Simulation summary

When orthorhombic Ge1 Li2 O3 (Cmc2₁) is calculated with derived from r2SCAN and from the RPA on the volume (on r2SCAN's orbitals), the RPA contraction is 0.2 %.